Relaxed structures from a DFT study of these cases:
- an O vacancy with 2 N in place of 2 O beside it near the interface of orthorhombic Hf0.5Zr0.5O2(100) on amorphous SiO2
- an O vacancy near the interface of orthorhombic Hf0.5Zr0.5O2(100) on amorphous SiO2

They can include metastable forms and reference structures, such as a clean host or a free molecule. Learned potentials proposed many of the starting structures, and made any amorphous part.

A periodic cell (Hf25N2O171Si37Zr25, charge +3, net moment 1 μB), relaxed in HSE06:
260
Lattice="11.3069 0 0 0.0483 11.343 0 0 0 25.8547" pbc="T T T"
O 9.684 7.959 0.001
O 11.201 10.25 0.076
O 6.749 1.037 0.187
O 2.861 5.985 0.154
O 4.957 7.641 0.226
O 9.315 1.851 0.295
O 0.33 6.75 0.314
O 7.27 8.834 0.26
O 4.899 4.1 0.421
O 2.457 10.904 0.393
Zr 2.436 1.815 0.938
Zr 9.117 4.089 0.93
Hf 1.086 4.936 0.905
Hf 3.554 9.246 0.994
Zr 11.286 8.566 1.184
Zr 4.645 5.825 1.255
Zr 6.833 10.668 1.282
Hf 10.471 0.581 1.447
Hf 5.935 2.752 1.359
Hf 8.227 7.376 1.382
O 4.252 1.601 1.815
O 8.795 10.73 1.779
O 10.909 3.698 1.861
O 6.583 6.186 1.869
O 1.852 8.455 1.889
O 7.701 3.314 2.438
O 2.031 3.399 2.438
O 5.32 10.11 2.431
O 0.928 1.085 2.507
O 8.889 5.596 2.587
O 4.159 7.932 2.644
O 9.898 7.918 2.552
O 3.242 5.593 2.661
O 11.034 10.213 2.721
O 6.505 1.016 2.764
O 0.717 6.151 2.95
O 5.309 4.006 3.026
O 7.485 8.686 2.964
O 9.806 1.611 3.143
O 3.01 10.764 3.122
Zr 4.6 0.513 3.613
Zr 0.269 2.836 3.601
Zr 7.055 5.104 3.616
Zr 2.42 7.33 3.575
Zr 9.259 9.685 3.704
Hf 5.639 8.604 3.939
Hf 7.969 1.796 4.02
Hf 3.433 4.071 3.986
Hf 10.305 6.295 3.987
Hf 1.248 10.882 4.011
O 3.51 1.986 4.523
O 10.344 4.23 4.541
O 5.839 6.541 4.473
O 1.261 8.79 4.526
O 8.124 11.096 4.571
O 9.591 8.088 5.045
O 0.514 1.292 5.123
O 7.329 3.546 5.069
O 2.768 5.818 5.112
O 5.073 10.35 5.061
O 1.674 3.561 5.205
O 8.466 5.826 5.205
O 6.202 1.287 5.347
O 3.958 8.091 5.259
O 10.719 10.377 5.331
O 4.703 4.265 5.709
O 0.169 6.518 5.734
O 6.98 8.835 5.671
O 9.183 2 5.843
O 2.445 11.091 5.798
Zr 9.122 4.084 6.246
Zr 4.601 6.348 6.217
Zr 2.308 1.814 6.269
Zr 0.097 8.615 6.255
Zr 6.873 10.88 6.271
Hf 8.133 7.43 6.539
Hf 5.882 2.885 6.614
Hf 1.393 5.141 6.606
Hf 3.654 9.678 6.596
Hf 10.389 0.598 6.664
O 6.432 6.263 7.108
O 1.943 8.524 7.13
O 4.146 1.759 7.219
O 10.948 3.975 7.207
O 8.686 10.836 7.249
O 9.89 7.975 7.63
O 7.652 3.453 7.723
O 3.176 5.669 7.674
O 5.407 10.251 7.687
O 0.839 1.149 7.782
O 2.031 3.405 7.844
O 8.791 5.697 7.817
O 4.297 7.997 7.867
O 11.068 10.22 7.918
O 6.536 1.166 7.975
O 7.523 8.556 8.324
O 5.306 3.979 8.396
O 0.784 6.27 8.356
O 3.063 10.797 8.438
O 9.791 1.71 8.633
Zr 2.535 7.449 8.829
Zr 4.732 0.648 8.905
Zr 0.198 2.923 8.892
Zr 6.95 5.284 8.877
Zr 9.241 9.678 8.871
Hf 10.216 6.38 9.122
Hf 3.491 4.082 9.218
Hf 7.853 2.048 9.3
Hf 5.705 8.709 9.267
Hf 1.247 10.866 9.273
O 5.688 6.639 9.708
O 1.296 8.806 9.679
O 10.337 4.363 9.842
O 3.565 1.987 9.973
O 8.321 0 10.096
O 2.767 5.831 10.208
O 9.65 8.096 10.185
O 5.188 10.495 10.307
O 1.665 3.534 10.384
O 7.258 3.804 10.389
O 8.417 6.012 10.391
O 0.486 1.318 10.52
O 10.757 10.313 10.472
O 6.19 1.482 10.573
O 3.913 8.224 10.591
O 7.125 9.072 10.872
O 4.614 4.326 11.055
O 0.038 6.503 11.068
O 8.968 2.342 11.208
O 2.313 10.976 11.188
Hf 9.946 0.656 11.254
Zr 0.172 8.511 11.375
Zr 2.354 1.713 11.55
Zr 9.039 4.386 11.524
Zr 4.437 6.422 11.473
Hf 1.325 5.072 11.603
Zr 6.677 11.019 11.582
Hf 8.224 7.625 11.792
Hf 5.987 3.118 12.088
O 6.388 6.453 12.142
Hf 3.399 9.58 12.334
O 10.889 3.981 12.423
O 1.791 8.438 12.352
O 2.681 6.027 12.771
O 9.834 8.611 12.757
O 8.629 11.225 12.758
O 3.637 1.081 12.941
O 8.856 5.966 13.017
O 6.241 1.289 13.074
N 1.967 3.336 13.099
O 5.25 10.452 13.081
O 7.531 3.96 13.192
O 4.591 7.726 13.225
N 9.874 11.117 13.216
O 7.266 8.397 13.441
O 4.706 3.488 13.556
Si 6.12 7.31 13.568
Si 4.935 0.583 13.796
Si 0.447 3.736 13.789
Si 10.043 9.548 14.08
O 0.68 5.325 14.216
Si 7.885 5.273 14.171
O 2.822 9.895 14.221
Si 3.271 3.543 14.27
Si 2.166 6.062 14.362
O 0.252 9.321 14.467
O 6.567 6.141 14.622
O 11.082 2.614 14.672
O 3.126 4.984 15.049
O 2.053 7.471 15.072
Si 1.756 9.075 15.09
O 8.973 9.517 15.243
O 4.887 0.776 15.397
O 2.977 2.436 15.419
O 8.754 5.047 15.499
O 0.293 0.328 15.955
Si 11.047 1.829 16.099
Si 4.177 1.918 16.372
O 9.489 1.715 16.482
O 9.588 7.364 16.514
O 5.122 3.225 16.582
O 1.624 9.553 16.633
Si 9.428 5.784 16.807
Si 9.139 8.904 16.752
O 10.82 5.025 17.097
O 0.577 2.694 17.169
Si 0.457 10.555 17.151
O 7.535 3.11 17.412
O 10.365 9.747 17.385
O 7.732 9.046 17.535
O 3.701 1.433 17.844
Si 8.744 2.168 17.847
Si 6.072 3.602 17.84
Si 11.141 3.787 18.113
O 8.629 5.6 18.168
O 6.114 5.168 18.266
O 0.719 0.037 18.501
O 8.217 0.864 18.615
O 9.82 3.039 18.695
Si 7.042 8.871 19.019
O 5.587 2.704 19.084
Si 7.361 5.804 19.125
O 5.426 8.973 19.222
Si 4.256 1.829 19.345
O 0.749 4.25 19.324
O 7.352 7.365 19.478
O 1.25 6.832 19.664
O 0.586 9.331 19.948
Si 8.457 0.055 19.993
O 7.713 9.996 19.957
Si 0.3 10.901 19.986
O 4.659 0.489 20.124
O 10.054 11.127 20.204
O 3.307 2.654 20.38
Si 1.186 5.377 20.369
O 3.05 8.639 20.43
O 7.518 4.999 20.506
Si 1.508 8.175 20.532
Si 4.642 8.726 20.64
O 2.658 5.088 20.931
O 1.013 0.349 21.148
O 7.997 0.988 21.2
O 5.104 4.331 21.247
Si 3.586 3.886 21.428
O 5.168 7.389 21.384
Si 4.674 0.12 21.706
O 0.195 5.453 21.654
O 5.006 9.887 21.707
Si 6.598 4.58 21.766
O 0.969 7.918 22.043
O 3.273 0.418 22.401
Si 7.242 1.63 22.437
O 7.197 3.23 22.386
O 5.772 0.977 22.52
Si 1.696 0.601 22.571
Si 0.42 6.585 22.796
O 6.51 5.748 22.887
Si 5.471 6.986 22.916
O 3.353 3.632 23.021
O 1.378 2.072 23.172
O 4.104 6.644 23.694
O 10.379 6.713 23.673
O 6.177 8.203 23.75
O 1.241 10.879 23.702
O 8.089 1.318 23.795
O 1.597 6.222 23.834
Si 2.498 2.81 24.115
Si 2.814 6.912 24.647
O 3.31 1.721 24.985
O 2.659 8.441 25.164
Si 5.897 8.666 25.244
Si 7.942 1.858 25.28
Si 10.184 6.413 25.26
Si 1.147 11.076 25.278
O 1.862 3.548 25.48
O 10.677 4.762 25.526
O 7.454 3.361 25.653
O 5.22 10.082 25.653
O 0.603 1.195 25.824
O 8.644 5.87 25.833

A periodic cell (Hf25N2O171Si37Zr25, charge +2), relaxed in HSE06:
260
Lattice="11.3069 0 0 0.0483 11.343 0 0 0 25.8547" pbc="T T T"
O 9.688 7.942 0.009
O 11.205 10.226 0.073
O 6.75 1.019 0.191
O 2.869 5.965 0.159
O 4.96 7.62 0.233
O 9.317 1.835 0.292
O 0.337 6.736 0.319
O 7.272 8.816 0.26
O 4.903 4.087 0.419
O 2.458 10.885 0.395
Zr 2.43 1.797 0.95
Zr 9.118 4.075 0.939
Hf 1.091 4.923 0.924
Hf 3.558 9.234 1.015
Zr 11.29 8.55 1.195
Zr 4.648 5.805 1.273
Zr 6.835 10.648 1.291
Hf 10.47 0.563 1.45
Hf 5.931 2.736 1.364
Hf 8.228 7.36 1.39
O 4.249 1.586 1.814
O 8.797 10.713 1.775
O 10.911 3.68 1.861
O 6.587 6.169 1.872
O 1.856 8.434 1.891
O 7.699 3.295 2.438
O 2.028 3.378 2.443
O 5.316 10.084 2.43
O 0.929 1.066 2.503
O 8.889 5.578 2.59
O 9.899 7.901 2.558
O 3.229 5.569 2.661
O 4.158 7.906 2.653
O 11.035 10.197 2.718
O 6.496 0.996 2.762
O 0.714 6.132 2.948
O 5.305 4 3.018
O 7.483 8.672 2.96
O 9.804 1.594 3.134
O 3.01 10.742 3.109
Zr 4.599 0.492 3.621
Zr 0.267 2.818 3.611
Zr 7.057 5.086 3.629
Zr 2.42 7.31 3.59
Zr 9.263 9.668 3.714
Hf 7.966 1.778 4.023
Hf 3.433 4.054 3.998
Hf 10.306 6.276 3.999
Hf 5.641 8.584 3.951
Hf 1.25 10.864 4.014
O 3.515 1.968 4.519
O 10.347 4.214 4.538
O 5.841 6.522 4.473
O 1.262 8.773 4.522
O 8.117 11.076 4.559
O 9.587 8.07 5.047
O 0.516 1.273 5.116
O 7.322 3.529 5.064
O 2.768 5.799 5.113
O 5.071 10.331 5.061
O 1.678 3.541 5.21
O 8.47 5.804 5.212
O 6.203 1.266 5.348
O 3.959 8.071 5.264
O 10.721 10.358 5.321
O 4.703 4.246 5.709
O 0.178 6.506 5.727
O 6.979 8.814 5.668
O 9.183 1.985 5.811
O 2.452 11.073 5.788
Zr 4.598 6.331 6.236
Zr 2.314 1.793 6.284
Zr 9.118 4.06 6.26
Zr 0.093 8.603 6.263
Zr 6.872 10.861 6.281
Hf 5.875 2.859 6.628
Hf 1.388 5.123 6.618
Hf 8.132 7.413 6.552
Hf 3.653 9.662 6.612
Hf 10.385 0.592 6.664
O 6.433 6.244 7.109
O 1.94 8.511 7.128
O 4.144 1.74 7.227
O 10.95 3.967 7.198
O 8.69 10.814 7.222
O 9.895 7.952 7.625
O 7.645 3.432 7.717
O 3.173 5.647 7.671
O 5.409 10.228 7.687
O 0.848 1.124 7.771
O 2.02 3.384 7.85
O 8.789 5.678 7.823
O 4.293 7.975 7.869
O 11.063 10.206 7.907
O 6.53 1.143 7.977
O 7.525 8.544 8.317
O 5.302 3.964 8.394
O 0.783 6.258 8.353
O 3.063 10.775 8.438
O 9.786 1.727 8.523
Zr 2.529 7.435 8.84
Zr 4.747 0.609 8.942
Zr 0.185 2.888 8.896
Zr 6.952 5.259 8.888
Zr 9.24 9.671 8.877
Hf 10.216 6.372 9.132
Hf 3.488 4.051 9.223
Hf 7.875 2.006 9.305
Hf 5.709 8.694 9.283
Hf 1.238 10.848 9.278
O 5.689 6.612 9.707
O 1.288 8.785 9.679
O 10.357 4.355 9.839
O 3.568 1.963 9.98
O 8.376 11.321 10.027
O 2.76 5.803 10.199
O 9.646 8.084 10.179
O 5.191 10.465 10.315
O 1.662 3.504 10.386
O 7.263 3.773 10.39
O 8.423 5.988 10.394
O 0.475 1.28 10.503
O 10.761 10.287 10.459
O 6.215 1.452 10.595
O 3.911 8.193 10.583
O 7.106 9.019 10.873
O 4.609 4.299 11.045
O 0.035 6.498 11.071
O 9.018 2.307 11.15
O 2.317 10.957 11.174
Hf 9.918 0.56 11.345
Zr 0.161 8.508 11.405
Zr 2.329 1.692 11.544
Zr 9.037 4.348 11.515
Zr 4.436 6.391 11.469
Hf 1.308 5.052 11.589
Zr 6.752 10.987 11.644
Hf 8.235 7.611 11.811
Hf 5.981 3.091 12.09
O 6.382 6.399 12.144
O 1.809 8.424 12.333
Hf 3.416 9.57 12.306
O 10.88 3.961 12.419
O 8.53 11.098 12.657
O 2.668 6.007 12.752
O 9.819 8.601 12.751
O 3.6 1.059 12.949
O 8.856 5.93 13.014
O 6.195 1.298 13.099
N 1.951 3.327 13.097
O 5.248 10.437 13.089
O 7.539 3.917 13.191
O 4.588 7.682 13.223
N 9.863 11.227 13.282
O 4.688 3.498 13.549
O 7.25 8.351 13.451
Si 6.113 7.257 13.566
Si 4.903 0.564 13.796
Si 0.435 3.735 13.787
Si 10.028 9.664 14.008
Si 7.89 5.235 14.164
O 0.662 5.329 14.196
O 2.832 9.888 14.192
Si 3.254 3.547 14.262
Si 2.147 6.066 14.338
O 0.244 9.37 14.408
O 6.565 6.09 14.624
O 11.073 2.651 14.709
O 3.103 4.99 15.04
O 2.02 7.478 15.034
Si 1.73 9.086 15.035
O 8.989 9.497 15.208
O 4.847 0.758 15.403
O 2.958 2.447 15.42
O 8.763 5.023 15.495
O 0.306 0.337 15.961
Si 11.037 1.824 16.105
Si 4.154 1.911 16.364
O 9.483 1.7 16.502
O 9.595 7.35 16.514
O 5.109 3.213 16.577
O 1.616 9.54 16.591
Si 9.149 8.899 16.705
Si 9.43 5.773 16.796
O 10.82 5.015 17.11
Si 0.461 10.541 17.13
O 0.562 2.673 17.199
O 7.522 3.105 17.41
O 10.364 9.742 17.37
O 7.742 9.035 17.51
O 3.681 1.437 17.844
Si 6.058 3.595 17.83
Si 8.732 2.166 17.852
Si 11.128 3.776 18.125
O 8.618 5.584 18.152
O 6.098 5.161 18.257
O 0.798 11.336 18.496
O 8.186 0.873 18.628
O 9.799 3.041 18.71
Si 7.053 8.861 18.99
O 5.571 2.704 19.081
Si 7.354 5.794 19.107
O 5.435 8.966 19.211
Si 4.243 1.824 19.339
O 0.736 4.24 19.34
O 7.349 7.354 19.459
O 1.258 6.821 19.674
O 7.725 9.978 19.94
Si 8.457 0.042 19.985
O 0.574 9.311 19.978
Si 0.306 10.884 19.976
O 4.652 0.483 20.114
O 10.06 11.133 20.171
O 3.299 2.641 20.388
Si 1.184 5.366 20.378
O 3.057 8.636 20.424
O 7.507 4.992 20.492
Si 1.518 8.164 20.542
Si 4.653 8.72 20.629
O 2.655 5.073 20.941
O 1.007 0.336 21.148
O 8.004 0.948 21.217
O 5.099 4.314 21.256
Si 3.581 3.87 21.438
O 5.171 7.385 21.383
Si 4.672 0.114 21.695
O 0.195 5.446 21.665
O 5.019 9.884 21.695
Si 6.598 4.569 21.756
O 0.996 7.9 22.058
O 3.27 0.4 22.393
Si 7.242 1.618 22.434
O 7.21 3.219 22.366
O 5.764 0.982 22.507
Si 1.693 0.585 22.57
Si 0.432 6.573 22.81
O 6.514 5.738 22.877
Si 5.472 6.976 22.914
O 3.35 3.615 23.03
O 1.377 2.057 23.172
O 4.106 6.627 23.69
O 10.389 6.705 23.683
O 1.244 10.862 23.701
O 8.079 1.31 23.798
O 1.607 6.201 23.845
O 6.173 8.19 23.754
Si 2.493 2.791 24.126
Si 2.823 6.896 24.657
O 3.304 1.699 24.988
O 2.67 8.425 25.169
Si 7.939 1.844 25.287
Si 10.191 6.398 25.27
Si 5.895 8.647 25.252
Si 1.15 11.056 25.281
O 1.861 3.53 25.489
O 10.682 4.75 25.534
O 7.454 3.347 25.655
O 5.221 10.065 25.658
O 0.602 1.175 25.822
O 8.648 5.854 25.836

A periodic cell (Hf25N2O171Si37Zr25, charge +1, net moment 1 μB), relaxed in HSE06:
260
Lattice="11.3069 0 0 0.0483 11.343 0 0 0 25.8547" pbc="T T T"
O 9.682 7.965 0.013
O 11.21 10.239 0.058
O 6.748 1.034 0.19
O 2.868 5.989 0.157
O 4.952 7.641 0.233
O 9.313 1.85 0.277
O 0.334 6.758 0.318
O 7.264 8.831 0.254
O 4.897 4.103 0.415
O 2.455 10.913 0.383
Zr 2.423 1.813 0.941
Zr 9.117 4.092 0.937
Hf 1.088 4.945 0.935
Hf 3.555 9.278 1.056
Zr 11.29 8.57 1.195
Zr 4.646 5.824 1.272
Zr 6.838 10.663 1.294
Hf 10.467 0.577 1.44
Hf 5.92 2.751 1.364
Hf 8.223 7.375 1.39
O 4.247 1.585 1.793
O 10.91 3.68 1.841
O 8.797 10.723 1.764
O 6.586 6.18 1.867
O 1.852 8.442 1.893
O 7.698 3.298 2.432
O 2.024 3.384 2.429
O 5.319 10.076 2.424
O 0.933 1.066 2.476
O 3.225 5.568 2.649
O 8.889 5.584 2.571
O 9.902 7.905 2.554
O 4.153 7.905 2.653
O 11.027 10.207 2.713
O 6.487 0.996 2.763
O 0.713 6.123 2.927
O 5.306 4.003 3.01
O 7.487 8.681 2.954
O 9.8 1.6 3.116
O 3.012 10.723 3.058
Zr 4.593 0.487 3.616
Zr 0.265 2.817 3.606
Zr 7.063 5.086 3.628
Zr 2.42 7.308 3.597
Zr 9.267 9.666 3.722
Hf 7.965 1.78 4.026
Hf 3.435 4.051 3.991
Hf 10.307 6.274 3.992
Hf 5.645 8.578 3.954
Hf 1.253 10.858 4.001
O 3.512 1.965 4.477
O 10.345 4.214 4.517
O 5.842 6.518 4.461
O 1.259 8.773 4.51
O 8.13 11.077 4.564
O 9.584 8.066 5.039
O 5.074 10.328 5.046
O 0.517 1.262 5.068
O 7.317 3.528 5.058
O 2.77 5.791 5.098
O 1.68 3.531 5.193
O 8.476 5.798 5.19
O 6.218 1.261 5.35
O 3.956 8.062 5.252
O 10.728 10.348 5.335
O 4.7 4.233 5.697
O 0.191 6.512 5.696
O 6.981 8.81 5.655
O 2.473 11.07 5.74
O 9.188 1.985 5.788
Zr 4.601 6.318 6.238
Zr 2.304 1.786 6.27
Zr 9.116 4.053 6.263
Zr 0.09 8.593 6.274
Zr 6.873 10.859 6.29
Hf 8.137 7.403 6.55
Hf 5.871 2.852 6.639
Hf 1.387 5.116 6.606
Hf 3.652 9.66 6.6
Hf 10.37 0.593 6.674
O 6.437 6.226 7.09
O 1.934 8.536 7.125
O 4.154 1.702 7.172
O 10.951 3.976 7.163
O 8.674 10.815 7.257
O 9.899 7.94 7.616
O 0.843 1.119 7.673
O 7.641 3.406 7.719
O 3.166 5.645 7.657
O 5.413 10.211 7.675
O 2.014 3.387 7.843
O 8.777 5.661 7.79
O 4.295 7.955 7.833
O 6.529 1.131 7.998
O 11.033 10.214 7.956
O 0.784 6.257 8.303
O 7.541 8.54 8.282
O 5.274 3.957 8.384
O 3.072 10.773 8.398
O 9.768 1.718 8.492
Zr 2.532 7.416 8.84
Zr 4.717 0.636 8.932
Zr 0.198 2.89 8.902
Zr 6.96 5.2 8.879
Zr 9.224 9.679 8.929
Hf 10.229 6.329 9.106
Hf 5.718 8.665 9.225
Hf 3.447 4.059 9.251
Hf 1.255 10.832 9.265
Hf 7.898 1.967 9.354
O 5.73 6.6 9.659
O 1.308 8.774 9.687
O 10.253 4.289 9.777
O 3.528 2.003 9.854
O 0.54 1.249 10.24
O 2.77 5.823 10.214
O 9.66 8.066 10.152
O 8.399 11.297 10.169
O 5.197 10.431 10.306
O 1.617 3.536 10.448
O 7.264 3.71 10.407
O 8.416 5.954 10.367
O 3.939 8.188 10.503
O 6.156 1.399 10.583
O 10.831 10.269 10.574
O 7.178 9.053 10.78
O 0.045 6.457 10.933
O 4.624 4.29 11.048
O 2.475 11.025 11.134
O 9.034 2.224 11.2
Zr 4.473 6.408 11.434
Zr 0.19 8.425 11.423
Hf 10.147 0.605 11.489
Zr 2.336 1.744 11.548
Zr 9.016 4.301 11.517
Zr 6.713 10.979 11.534
Hf 8.26 7.587 11.727
Hf 1.331 5.15 11.807
O 6.409 6.516 12.115
Hf 5.819 3.082 12.217
Hf 3.462 9.574 12.23
O 1.881 8.392 12.287
O 10.867 3.911 12.4
N 0.398 1.352 12.683
O 4.054 1.514 12.697
O 9.833 8.497 12.732
O 2.965 6.008 12.774
O 8.836 5.935 12.97
O 5.203 10.558 13.038
O 9.431 10.986 13.044
O 6.493 1.254 13.143
N 2.005 3.416 13.099
O 4.644 7.878 13.141
O 7.439 3.983 13.205
O 7.285 8.527 13.33
Si 0.4 2.929 13.394
Si 6.151 7.431 13.502
O 0.69 5.975 13.586
Si 5.059 0.696 13.731
O 4.69 3.788 13.713
Si 9.905 9.673 13.886
O 2.748 10.153 14.02
Si 7.846 5.311 14.135
Si 2.118 6.328 14.211
O 0.186 9.571 14.22
Si 3.18 3.771 14.324
O 6.592 6.286 14.585
O 11.086 2.835 14.838
O 2.154 7.743 14.943
Si 1.686 9.3 14.873
O 2.791 5.156 15.108
O 8.989 9.548 15.188
O 4.857 0.91 15.322
O 2.939 2.584 15.424
O 8.691 5.1 15.489
O 0.223 0.449 15.96
Si 11.005 1.944 16.171
Si 4.152 2.035 16.32
O 1.572 9.689 16.449
O 9.444 1.825 16.544
O 9.606 7.407 16.49
O 5.09 3.341 16.574
Si 9.152 8.949 16.683
Si 9.399 5.832 16.767
O 10.772 5.056 17.109
Si 0.432 10.627 17.087
O 0.53 2.708 17.318
O 7.492 3.238 17.425
O 10.354 9.806 17.356
O 7.743 9.079 17.497
O 3.704 1.51 17.796
Si 6.024 3.717 17.834
Si 8.684 2.289 17.886
O 8.586 5.691 18.135
Si 11.085 3.86 18.166
O 6.061 5.279 18.274
O 0.783 0.013 18.474
O 8.107 0.994 18.64
O 9.744 3.15 18.767
Si 7.048 8.931 18.977
O 5.545 2.806 19.074
Si 7.339 5.886 19.108
O 5.427 9.027 19.195
Si 4.231 1.9 19.304
O 0.704 4.339 19.362
O 7.35 7.44 19.493
O 1.274 6.905 19.693
O 7.712 10.063 19.912
Si 0.292 10.947 19.948
Si 8.436 0.132 19.961
O 0.526 9.37 20.012
O 4.645 0.557 20.077
O 10.047 11.24 20.078
O 3.279 2.702 20.361
Si 1.185 5.45 20.392
O 3.042 8.749 20.426
O 7.493 5.058 20.479
Si 1.51 8.249 20.563
Si 4.644 8.797 20.617
O 2.655 5.133 20.945
O 0.971 0.398 21.136
O 8.014 0.997 21.232
O 5.091 4.354 21.261
Si 3.569 3.915 21.431
O 5.137 7.456 21.377
Si 4.662 0.191 21.66
Si 6.59 4.629 21.747
O 0.193 5.527 21.673
O 5.038 9.966 21.667
O 1.006 7.971 22.083
O 3.251 0.451 22.347
Si 7.233 1.685 22.428
O 7.223 3.286 22.355
O 5.742 1.076 22.471
Si 1.676 0.631 22.554
Si 0.433 6.641 22.826
O 6.501 5.806 22.857
Si 5.449 7.035 22.906
O 3.333 3.646 23.018
O 1.359 2.098 23.162
O 4.093 6.669 23.685
O 10.385 6.755 23.689
O 6.148 8.247 23.747
O 1.246 10.897 23.682
O 8.053 1.352 23.791
O 1.605 6.25 23.851
Si 2.48 2.822 24.121
Si 2.822 6.94 24.672
O 3.292 1.719 24.964
O 2.666 8.465 25.183
Si 7.93 1.866 25.289
Si 10.186 6.423 25.273
Si 5.88 8.676 25.258
Si 1.15 11.077 25.266
O 1.857 3.557 25.485
O 10.68 4.776 25.529
O 7.446 3.368 25.655
O 5.212 10.094 25.668
O 0.595 1.194 25.801
O 8.643 5.873 25.826
